{"formula": "bare amorphous Al2O3", "case": "F atom (bonded to Al of the surface; accepting an H bond from O) of reacted HF (split into F (on Al) and H (on O)), coverage 0.90 per nm²", "xc": "HSE06 ΔSCF on r2SCAN+rVV10 geometries", "remark": "its lab check passed, but had no case like this; one small patch, and a learned potential made the glass; other products may be lower", "core-level F 1s binding energy (from the vacuum level of the adsorbate-free surface, calibrated to one measured line) [eV]": 691.19}